Pt3Ga in Pm-3m, on the lattice of Pt3Pb | HSE06 | lowest q = 0 optical phonon frequency ν$_{opt}$ (minus sign if imaginary): 37.83 1/cm
Zn$_2$HgMg$_2$Te$_5$ in R3m, [0001], [11$\bar{2}$0] shear strain component = +2.25% | PBEsol | computed band gap: 0.59 eV
ordered In$_{0.25}$Ga$_{0.75}$Sb in R3m | optB86b-vdW | atomic volume: 30.8 Å³/atom
ordered Pd$_2$Ge$_{0.5}$Si$_{0.5}$ in P4/mmm | PBEsol+SOC (remark: doubtful) | density of states within about 0.2 eV of the Fermi energy: 0.367 states/eV per atom
WCr$_3$Sb$_8$ in P422, -2.4% equibiaxial strain in (110) | r²SCAN | density of states within about 0.4 eV of the Fermi energy: 0.505 states/eV per atom | DOS spin polarization near E$_F$: 23.60 % | maximum local spin moment: 3.751 μ_B | elastic strain energy: 12.01 meV/atom | average in-plane stress (tensile positive): -3.815 GPa
TiHfGe$_2$Si$_2$ in C2 | PBEsol | E$_{form}$: -0.55 eV atom⁻¹
InAlRbCsO$_4$ in P2/m | r²SCAN+D3(BJ) | electron effective mass: 0.40 m_e
Pd$_7$Ni$_2$ in Fmmm | r²SCAN (remark: doubtful: two programs disagree under PBEsol) | density of states within about 0.4 eV of the Fermi energy: 1.093 states/eV per atom | maximum local spin moment: 1.115 μ_B